Calculated properties

With r2SCAN+rVV10, we obtain for ZrCl2 (P-1) a maximum atomic magnetic moment μ_max of 0.17 μ_B, a saturation magnetic polarisation J_s of 0.00 T and a lowest energy among non-FM spin configurations, referenced to FM of -43 meV per magnetic atom.
Calculations on LiRaTeF (P4/nmm) with HSE06 yield an atomic volume of 26.2 Å3/atom.